r2SCAN+rVV10 predicts that GaSiTe4 (I-4) has an electrons per atom (filled shells, Ga 4s) of 1.2, a band centre from the Fermi level (filled shells, Ga 4s) of -7.01 eV, an electrons per atom (filled shells, Ga 4p) of 2.0, an electrons per atom (filled shells, Si 3p) of 2.5, an electrons per atom (filled shells, Te 5s) of 1.8 and a band centre from the Fermi level (filled shells, Te 5s) of -10.76 eV.
r2SCAN gives Sc3Co2IrSn3 (P-62m) an electrons per atom (filled shells, Sc 3d) of 1.9, a band centre from the Fermi level (filled shells, Sc 3d) of -1.90 eV, an electrons per atom (filled shells, Co 3d) of 7.9, a band centre from the Fermi level (filled shells, Co 3d) of -1.87 eV, an electrons per atom (filled shells, Ir 5d) of 8.2 and a band centre from the Fermi level (filled shells, Ir 5d) of -2.86 eV.
r2SCAN+U gives Ce2O2IBr (P4mm) an electrons per atom (filled shells, Ce 5d) of 1.2, a band centre from the valence band top (filled shells, Ce 5d) of -4.45 eV, an electrons per atom (filled shells, Ce 4f) of 1.2, a band centre from the valence band top (filled shells, Ce 4f) of -0.51 eV, an electrons per atom (filled shells, O 2p) of 4.7 and a band centre from the valence band top (filled shells, O 2p) of -4.16 eV.
r2SCAN predicts that TiNb6In2 (C2/m) has an electrons per atom (filled shells, In 5p) of 2.3 and a band centre from the Fermi level (filled shells, In 5p) of -2.64 eV.